r2SCAN+rVV10 run on w-Al₀.₆₇Sc₀.₃₃N(0001) capacitor (Pt(111) electrodes, shorted, V = 0), 8 cation planes thick, ordered alloy with zigzag chains of the rarer cation, fcc Pt strained to fit the film, abrupt single-domain model, polarized from bottom to top, with one N moved from the film's outermost layer into the electrode at the bottom interface, one per 55 Å², neutral cell, planes counted from the interface that the polarization points away from (remark: not checked against measurements; an electrode reconstructed) finished: layer-averaged cation Bader charge (cation layer 1) = 2.20 e, layer-averaged cation Bader charge (cation layer 2) = 2.23 e, layer-averaged cation Bader charge (cation layer 3) = 2.23 e, layer-averaged cation Bader charge (cation layer 4) = 2.23 e, layer-averaged cation Bader charge (cation layer 5) = 2.23 e, layer-averaged cation Bader charge (cation layer 6) = 2.23 e